Computed values

| formula | space group | functional | absolute value of the nuclear quadrupole coupling constant of gallium [MHz] | highest Ga NQR frequency [MHz] | electric field gradient Vzz at Al [×10²¹ V/m²] | asymmetry parameter of the electric field gradient at Al | absolute value of the nuclear quadrupole coupling constant of aluminum [MHz] | highest Al NQR frequency [MHz] |
|---|---|---|---|---|---|---|---|---|
| CsGaAl2I8 | R-3 | r2SCAN+rVV10 | 0.747 | 0.374 | -0.26 | 0.00 | 0.926 | 0.278 |